Simulation summary

Compound  Space group  Method  Elastic stiffness c44 [GPa]  Poisson's ratio (Voigt–Reuss–Hill average)  Polycrystalline longitudinal elastic wave velocity v_l [km/s]  Transverse sound velocity v_t of the polycrystalline aggregate [km/s]  θ_D from the mean sound velocity [K]
Pb7SnSe8  P4/mmm  PET-OMat-S (machine-learned potential)  12.72  0.277  3.080  1.711  183.1
HfAuGa  F-43m, #216  GGA-PBEsol  72.64  0.321  4.119  2.117  260.7
Mg3Sc3Au2  P-62m, #189  PET-OMat-S (machine-learned potential)  35.30  0.320  4.236  2.179  260.4
Mg4ZnSe5  I-4m2  SevenNet-l3i5 (machine-learned potential)  25.14  0.325  4.459  2.269  254.4
TiFeNiSi2  I-4m2, #119  MACE-MPA-0 (machine-learned potential)  90.27  0.306  7.211  3.813  537.3
HfPt2Ga  P6_3/mmc, #194  PET-MAD-S 1.6 (machine-learned potential)  57.30  0.330  4.107  2.067  268.2
ordered Sc0.4Ga0.2Al0.4N  I-4m2, #119  PET-OMAD-S+D3(BJ) (machine-learned potential)  61.09  0.346  8.003  3.880  569.4
Mn3Co4Pb  I4/mmm, #139  PET-OMat-S (machine-learned potential)  101.7  0.298  5.253  2.818  401.1